{"compound": "amorphous SiO2 with 4.1 OH per nm²", "system": "reaction O-[C4H12NSi]* + Hf(NMe2)4 → O-Hf(NMe2)3* + [C4H12NSi]NMe2 (Hf(NMe2)4 = tetrakis(dimethylamido)hafnium) at a full inhibitor layer of bis(dimethylamino)dimethylsilane (bound by SiMe2(NMe2)2 + H* → SiC4H12N* + C2H7N; 2.1 per nm²), 1.45 nm² cell, gas at 10 Pa", "method": "transition-state theory on rev-vdW-DF2//r²SCAN+rVV10", "remark": "not checked against measurements; one patch of a glass that a learned potential made; the slab has a lower form; with estimated vibrations", "log10 of the rate constant from the adsorbed state in s⁻¹ at 250 °C": -9.8}